DFT results

At the LAK with a full core hole on r²SCAN geometries level, an O atom (neighbours Ga at 1.80 Å (which has 4 O), Ga at 1.88 Å (5 O), Ga at 1.96 Å (6 O)) in amorphous In-Ga-Zn oxide (In:Ga:Zn = 3:2:1) (defect-free, quenched sample 2, 1 eV broadening, energy scale calibrated to ZnO's measured peak) (remark: such values missed their lab check; a learned potential made the glass) shows an oxygen K-edge photoabsorption onset (defined by σ reaching 0.25 Mb) of 532.88 eV, a centre of gravity of the oxygen K-edge X-ray absorption spectrum over 528–548 eV of 538.97 eV, an O K-edge XAS peak position (1st of 3 peaks) of 536.0 eV, an O K-edge XAS peak position (peak 2 of 3) of 537.9 eV and an energy position of peak 3 of 3 in the O K-edge absorption spectrum of 541.5 eV.
At the HSE06 on r²SCAN geometries level, an O atom (bonded to 3 In and 1 Zn at 2.07 to 2.22 Å) in amorphous multicomponent oxide with In, Ga and Zn cations in a mole ratio of 3:1:1 (defect-free quenched configuration #5) (remark: such values missed their lab check; a learned potential made the glass) shows a NQCC C_Q for ¹⁷O of 0.83 MHz.
At the r²SCAN with HSE06 band edges level, the Pd interstitial in ordered Ga₀.₁₂₅Al₀.₈₇₅N (Cm) (chemically ordered alloy) (remark: a lower state may be missing; a charge may not be stable) shows a highest stable charge state of 4 e.
At the BEEF-vdW + harmonic transition-state theory on rescaled rev-vdW-DF2 geometries and vibrations level, out-diffusion of N at Si-terminated C49-TiSi₂(021) (axes a < c < b, the most weakly bound atom of an adsorbed layer of 4.9 N atoms/nm² (4 per cell), with the others left on the surface, from its most stable site up to 2.37 Å deep to that on the surface) (remark: not checked against measurements; the real surface would probably be partly covered by its own adatoms) shows a decadic logarithm of the 200 °C rate coefficient in s⁻¹ of 5.9, a decadic logarithm of the 300 °C rate coefficient in s⁻¹ of 7.1 and a decadic logarithm of the 400 °C rate coefficient in s⁻¹ of 8.0.
At the r²SCAN+rVV10 on rev-vdW-DF2 geometries level, an ordered monolayer of the phosphonic acid C12H27O3P (R-PO(OH)2 → RPO3H* + ½ H2, R = dodecyl) on bare Re(0001) surface (4.36 × 10¹⁴ molecules/cm², 2 per cell) (remark: this kind of calculation missed its lab check; such changes were mostly too negative) shows a ΔΦ of -2.66 eV.
According to r²SCAN+rVV10, a 3-atom Bi cluster on bare wurtzite ZnO(10-10) (lowest heaped or upright form) has a shortest Bi-Bi distance in the cluster of 2.86 Å, a shortest distance to a surface O atom of 2.18 Å, a Bader net charge on the supported cluster (positive = electron-deficient) of 0.49 e, a cluster-projected net spin moment, Hirshfeld scheme of 0.8 Bohr magnetons and an adhesion energy relative to the free cluster frozen in its supported geometry (positive = bound) of 2.60 eV.
At the HSE06 on r²SCAN geometries level, a Zn atom (bonded to 3 O; to 4 O without the defect; 1.80 Å from the defect) at an O vacancy (charge 0; the missing O was bonded to 1 In and 2 Zn; nearest metals Zn at 1.7 Å, Zn at 1.8 Å, In at 1.8 Å, In at 3.2 Å and Ga at 3.5 Å) in amorphous In-Ga-Zn oxide (In:Ga:Zn = 3:1:2) (remark: such values missed their lab check; a learned potential made the glass) shows a ⁶⁷Zn quadrupole coupling constant (C_Q) of -10.6 MHz.
At the r2SCAN level, Co at the coincidence interface of Ir(111) with N-terminated WC-type TaN(0001) (one solute atom per 1.02 nm², matched at 16:13 surface cells, rotated by 13.9°, TaN strained by 2.7% and 2.7%) (remark: this method missed its lab check; an idealized interface, with no sites tried inside the TaN; the fracture surfaces are metastable) shows a change in ideal work of separation per segregant atom, Rice-Wang thermodynamic model, segregant on the TaN fracture surface (negative if embrittling) of 0.50 eV and a ΔW_sep/A, solute on the TaN fracture surface of 0.08 J m⁻².